Calculated properties

With HSE06, we obtain for a nickel atom occupying a silicon lattice site in CrB-type ZrSi (site fraction 1/12) a substitution energy of 0.80 eV.
With HISS+SOC, we obtain for the (11-20) facet of RbZnP (P-6m2) (12.2 Å thick) a calculated E_g (direct) of 2.173 eV.
With r²SCAN, we obtain for a zirconium atom occupying a lanthanum lattice site in LaAg4Zn (F-43m) (site fraction 1/4) an electronic DOS in a window of about ±0.4 eV centered on the Fermi energy of 0.442 states/eV per atom.
With vdW-DF3-opt1, we obtain for Sn2STe (Pmc21) (remark: doubtful: it includes the strain energy of another functional's geometry) a formation energy of -0.39 eV atom⁻¹.